First-principles data

- (100) Au<sub>8</sub>Co surface (space group I4/mmm, #139), thickness t = 17.4 Å: GGA-PBEsol (remark: not the ground state; doubtful) density of states within about 0.2 eV of the Fermi energy 0.770 states/eV per atom, spin polarization around the Fermi energy -65.12 %
- InAu, (001)-oriented film, thickness ≈ 13 Å, Sn substituted for the outermost In: HSE06 (remark: doubtful) density of states within about 0.2 eV of the Fermi energy 0.355 states/eV per atom
- (110) PdNb surface (space group P4/mmm, #123), thickness t = 7.9 Å: LDA density of states within about 0.2 eV of the Fermi energy 1.128 states/eV per atom
- (110) Ni<sub>2</sub>ZrSc surface (space group Fm-3m, #225), thickness t = 8.9 Å: r²SCAN density of states within about 0.2 eV of the Fermi energy 0.873 states/eV per atom
- (010) Zn<sub>5</sub>Co<sub>6</sub>Hf surface (space group Cmmm, #65), thickness t = 18.2 Å: r²SCAN (remark: doubtful: the cells may be in different spin or electronic states, so their differences needn't come from the stated change) density of states within about 0.2 eV of the Fermi energy 0.772 states/eV per atom
- SrCuGe (space group P63/mmc), (11-20) surface, 8.3 Å film: HSE06 density of states within about 0.2 eV of the Fermi energy 0.524 states/eV per atom
- ZrMoSi (space group Pnma), (010) surface, 7.0 Å film: r²SCAN density of states within about 0.2 eV of the Fermi energy 0.557 states/eV per atom
- RhIrLaAs<sub>2</sub> (space group P4/nmm, #129): HISS density of states within about 0.2 eV of the Fermi energy 0.401 states/eV per atom
- (010) Ni<sub>2</sub>PdB surface (space group Cmcm, #63), thickness t = 8.3 Å: LDA density of states within about 0.2 eV of the Fermi energy 0.695 states/eV per atom
- PtTa (space group Pmma, #51): GGA-PBEsol density of states within about 0.2 eV of the Fermi energy 0.775 states/eV per atom, avg. Fermi velocity v<sub>F</sub> 4.100 10⁵ m/s, modulus of rigidity (Hill average) 119.6 GPa, Hill-averaged Young's modulus 312.7 GPa, polycrystalline Poisson's ratio ν (Hill average) 0.307, longitudinal wave velocity of the polycrystalline aggregate 4.682 km/s
- Hf-Co-Au compound Hf2CoAu (space group P21/m), (001) face, film 12.2 angstroms in thickness: r²SCAN density of states within about 0.2 eV of the Fermi energy 0.592 states/eV per atom
- (001) Sn<sub>2</sub>Co<sub>4</sub>ScGe<sub>4</sub> surface (space group I-42m, #121), thickness t = 8.3 Å: r2SCAN+rVV10 density of states within about 0.2 eV of the Fermi energy 0.542 states/eV per atom
- (110) AgMgSr<sub>2</sub> surface (space group P4/mmm, #123), thickness t = 8.3 Å: GGA-PBEsol (remark: doubtful) density of states within about 0.2 eV of the Fermi energy 0.831 states/eV per atom
- TiAl5 (space group C2/m): LDA density of states within about 0.2 eV of the Fermi energy 0.703 states/eV per atom
- Au<sub>2</sub>Pd<sub>5</sub>Sb (space group I4/mmm, #139): v2-sregTM density of states within about 0.2 eV of the Fermi energy 0.427 states/eV per atom
- Mg2YAu (space group Cmcm), (110) surface, 12.1 Å film: optB86b-vdW density of states within about 0.2 eV of the Fermi energy 0.700 states/eV per atom